elementary step Si2H6* → SiH3SiH2* + H* on Br-covered Mo(110) with 3.6 preadsorbed Br atoms per nm², A = 1.12 nm²; rev-vdW-DF2 (remark: a reactant or product has no intact minimum; further bonds break past the saddle); stretched Si-H bond length in the TS geometry (bond breaking) 2.06 Å; magnitude of the imaginary frequency at the transition state in the rigid-slab approximation 501 cm^-1; net adsorbate charge at the transition state from Bader analysis -1.03 e